Calculated properties

## tetragonal WO3 (P4/ncc), Te substituting for W, 1 in 8
HSE06 results
substitution energy: 6.15 eV

## Sn3Ge4S3Se4 (Cm, No. 8), Al atom occupying a Ge lattice site (Al_Ge) (site 2 of 4), 1 in 12
PBEsol results
substitution energy: -0.37 eV

## VW2CN2 (P-6m2, No. 187), Mo atom occupying a W lattice site (Mo_W), 1 in 8
PBEsol results
substitution energy: -0.15 eV

## TaSi2 (P3_212, No. 153), Ru atom occupying a Si lattice site (Ru_Si), 1 in 18
PBEsol results
substitution energy: 1.79 eV

## ZnAs2 (P21/c), Ga substituting for Zn (site 1 of 2), 1 in 16
SevenNet-0+D3(BJ) (machine-learned potential) results
remark: doubtful: it relaxed to a cell whose proportions differ from the given one's by over 8%
substitution energy: 0.04 eV

## Sr2Pd5Au5 (Pmmm, No. 47), Ca atom occupying a Sr lattice site (Ca_Sr) (next to 6 Au and 12 Pd), 1 in 4
HSE06 results
remark: doubtful: it includes the strain energy of another functional's geometry
substitution energy: 0.27 eV

## Li3NbO4 (P2/c, No. 13), Pb atom occupying a Li lattice site (Pb_Li) (site 2 of 3), 1 in 12
r2SCAN results
substitution energy: 6.11 eV

## Ta2MoAlN2 (P4/nmm, No. 129), Fe atom occupying an Al lattice site (Fe_Al), 1 in 8
MACE-MPA-0 (machine-learned potential) results
remark: doubtful
substitution energy: -0.89 eV

## Ti2Pt2Se7Te (Pm, No. 6), Fe atom occupying a Pt lattice site (Fe_Pt) (next to 5 Se and 1 Te), 1 in 4
r2SCAN results
remark: doubtful: it includes the strain energy of another functional's geometry
substitution energy: 0.83 eV

## La3Ir4P4 (Immm, No. 71), Pt atom occupying an Ir lattice site (Pt_Ir) (4-fold site), 1 in 12
SCAN+rVV10 results
remark: doubtful: it includes the strain energy of another functional's geometry
substitution energy: 0.09 eV

## ZnIn2SiO6 (R-3, No. 148), Fe atom occupying a Si lattice site (Fe_Si), 1 in 4
SCAN results
remark: doubtful: it includes the strain energy of another functional's geometry
substitution energy: 4.70 eV

## Y8GaSe4S3 (R-3m), I substituting for Se (site 2 of 2), 1 in 8
HSE06 results
substitution energy: 2.41 eV

## Sr3InRhO6 (R-3c, No. 167), Ni atom occupying a Rh lattice site (Ni_Rh), 1 in 4
r²SCAN+rVV10 results
remark: doubtful: the run may have ended in a false, metastable or unconverged electronic or spin state
substitution energy: 0.26 eV

## TaIrSi (Pnma), Mo substituting for Ta, 1 in 8
r²SCAN+rVV10 results
substitution energy: 1.00 eV

## Zr3GeO8 (I-42m, No. 121), Ti atom occupying a Zr lattice site (Ti_Zr) (8-fold site), 1 in 12
r2SCAN results
substitution energy: 2.46 eV

## Zr4PtCu (P4/mmm, No. 123), Co atom occupying a Pt lattice site (Co_Pt), 1 in 4
r²SCAN+rVV10 results
substitution energy: 1.72 eV